DFT results

RPBE//rev-vdW-DF2 gives HCOO adsorbed on Rh(111) precovered with 3.0 CH2CHCH2 per nm² (1.01 nm² cell) (remark: the same calculation in rev-vdW-DF2 missed its lab check on clean surfaces) a formation energy referenced to gas-phase H₂O, CH₄ and H₂ of 2.27 eV and a coverage-induced change in adsorption energy from the clean surface (positive if weaker) of 0.27 eV. RPBE//rev-vdW-DF2 gives Mo(OH)Cl4 adsorbed on Mo(110) (remark: the same calculation in rev-vdW-DF2 missed its lab check; some starts fell apart, so it may be short-lived) a reaction energy to form it from solid molybdenum and gaseous HCl, H₂O and H₂ of -4.23 eV.